Within rev-vdW-DF2, adsorbed N₂ on Rh(100) is found to have a d_min(N–Rh), adsorbate N to surface Rh of 2.02 angstrom and a d_N–N of the adsorbed species of 1.24 angstrom.
bond cleavage in Ti(CH₃)Cl₃* giving Ti(CH₃)Cl₂* + Cl* on Si-terminated C54-TiSi₂(111) after preadsorption of 5.9 I atoms nm⁻² (slab area 1.36 × 10⁻¹⁴ cm² per cell) was studied in optB88-vdW//rev-vdW-DF2 (remark: the same calculation in rev-vdW-DF2 missed its lab check on clean surfaces' barriers; an adsorbed state may be short-lived; the layer has a lower arrangement that the search missed), where its activation energy (Ea) relative to the adsorbed reactant state equals 0.39 eV.
gaseous SnH2(SiH3) (name: dihydrido(silyl)tin) was studied in binary-encounter-Bethe (BEB) theory on G0W0 levels//ωB97X-D3(BJ) (remark: not checked against measurements), where its total ionisation cross section σ_ion for 10 eV electrons equals 0.392 Å², its total ionisation cross section σ_ion for 12 eV electrons equals 1.10 Å², its total ionisation cross section σ_ion for 15 eV electrons equals 2.90 Å², its total ionisation cross section σ_ion for 20 eV electrons equals 5.69 Å², its total ionisation cross section σ_ion for 30 eV electrons equals 8.89 Å² and its total ionisation cross section σ_ion for 50 eV electrons equals 10.4 Å².
NO adsorbed on RuAl(110) exposing both Al and Ru atoms was studied in RPBE//rev-vdW-DF2 (remark: the same calculation in rev-vdW-DF2 missed its lab check on binding energies), where its harmonic Gibbs free energy of adsorption at 10 Pa and 200 °C equals -1.23 eV, its harmonic Gibbs free energy of adsorption at 10 Pa and 300 °C equals -0.99 eV and its harmonic Gibbs free energy of adsorption at 10 Pa and 400 °C equals -0.76 eV.
The As primary knock-on atom (PKA) in aluminum arsenide (F-43m) (single 18.8 eV recoil along [0.32 -0.48 1] in a 144-atom cell at 0 K, 4-fold Al coordination, launched 26° from the vector to a bonded neighbour, initial line of flight passing 1.1 Å from the Al atom 2.2 Å ahead) was studied in r2SCAN molecular dynamics, where its potential energy relative to the perfect crystal at 59.64 fs equals 10.86 eV, its potential energy relative to the perfect crystal at 90.49 fs equals 14.10 eV, its potential energy relative to the perfect crystal at 134.32 fs equals 15.35 eV, its potential energy relative to the perfect crystal at 202.5 fs equals 15.20 eV, its potential energy relative to the perfect crystal at 299.89 fs equals 13.59 eV and its potential energy relative to the perfect crystal at 450.99 fs equals 9.41 eV.
A surface Hf atom (bonded to 4 O and 2 F, and to Br of the adsorbate; 0.9 Å below the adsorbate-free surface's top heavy atom) beside reacted HBr (split into Br (on Hf) and H (on O)) on fluorine-terminated m-HfO₂(001) with a bridging F density of 7.6 nm⁻² (at a coverage of 0.95/nm²) was studied in HSE06 ΔSCF on r2SCAN+rVV10 geometries (remark: its lab check passed, but had no case like this; one of several forms of this termination; the surface is metastable, as it has a lower form; other products may be lower; less sure for a transition metal in a compound), where its hafnium 4f7/2 core-electron binding energy shift (ΔCEBE) from the same level in the substrate equals 0.48 eV.
The band of the symmetric N-C stretch of CH3 bonded to N (3 modes per cell) at the reacting site before the step O-Mo(NMe2)3* → O-MoH(NMe2)2* + MeN=CH2 (earlier: Mo(NMe2)4 binds at O-H and loses NMe2 as HNMe2) on α-cristobalite SiO₂(101) with a single-silanol density of 4.9 nm⁻² (computational cell 1.6 nm² in area) was studied in r2SCAN+rVV10 (remark: such values missed their lab check in r2SCAN+rVV10), where its mean harmonic wavenumber weighted by IR intensity equals 943 cm-1 and its harmonic wavenumber after deuteration (H → D) equals 818 cm-1.
Within r2SCAN+rVV10, single Y atom on unsupported 1H-phase MoSe₂ monolayer with one substitutional O at an upper-face Se site (remark: this method missed its lab check) is found to have an E_ads at the most favorable site, referenced to the isolated atom, positive for binding of 3.66 eV, a saddle-point energy for permeation relative to the free atom of -0.93 eV, an energy change on moving one Y atom from the bulk to its most stable site of 0.67 eV, a transition-state energy for passing through the sheet, relative to bulk Y of 3.40 eV, an energy at the most stable site relative to an adatom on the pristine sheet of -1.50 eV and an energy of the penetration transition state referenced to the adatom on the pristine sheet of 1.23 eV.
Within PBE0-D3(BJ) on r2SCAN+rVV10 geometries, one CH4 molecule in TiSi₂O₆ with an amorphous structure (at one cell's bottleneck, in a ring of 2 Ti, 5 Si and 7 O atoms, centred 1.8 Å from the nearest atom of the undisturbed glass, closest contact H to O 1.99 Å) (remark: not checked against measurements; a learned potential made the glass; bonds of the glass change; a lower path may be missing) is found to have an activation energy for permeation, from the gas phase to the top of the easiest path through the glass of 1.63 eV and an overall diffusion barrier along the optimal minimum-energy path (MEP) through the glass, referenced to the lowest-energy site of 1.96 eV.
A Ga atom (neighbours O at 1.84, 1.89, 1.93 and 2.20 Å; H at 1.63 Å; nearest metal Zn at 2.89 Å; 1.63 Å from the defect) at an O vacancy holding two H (charge 0; as two H on metals; the missing O was bonded to 2 In, 1 Ga and 1 Zn; nearest metals Zn at 2.1 Å, Ga at 2.1 Å, In at 2.2 Å, In at 2.3 Å and In at 3.4 Å) in a-InGaZnO (In:Ga:Zn = 5:1:3) was studied in HSE06 ΔSCF on r2SCAN geometries (remark: not checked against measurements; a learned potential made the glass), where its Ga 2p BE shift vs. mean Ga BE of the defect-free film equals -0.32 eV.
an isolated Mo adatom on Al(111) under 1.5% biaxial compressive strain was studied in r2SCAN+rVV10 (remark: a lower site may have been missed; functionals disagree on its spin), where its nearest-neighbour distance to Al at the preferred adsorption site equals 2.50 angstrom, its Δz from the clean surface's topmost atom, at the most stable binding site equals 1.78 angstrom and its magnitude of the Hirshfeld atomic spin population N↑ − N↓ of the adatom at the minimum-energy site equals 2.86 μB.
An O atom (neighbours Ga at 1.83 Å (which has 4 O), Zn at 1.90 Å (4 O), In at 2.18 Å (3 O); 2.27 Å from the defect) at an O vacancy holding one H (charge -1; as H on metal; the missing O was bonded to 1 In and 2 Ga; nearest metals Ga at 1.9 Å, Ga at 2.0 Å, In at 2.3 Å, In at 3.0 Å and Zn at 3.5 Å) in a-InGaZnO (In:Ga:Zn = 2:1:1) was studied in HSE06 ΔSCF on r2SCAN geometries (remark: not checked against measurements; a learned potential made the glass; it may ionize in a larger cell; metals trap two of the electrons, and in HSE06 such forms are almost never as stable as charge +1; without the cell's charged background, about 0.2 eV higher per unit of positive charge), where its O 1s BE shift vs. mean O BE of the defect-free film equals -0.24 eV.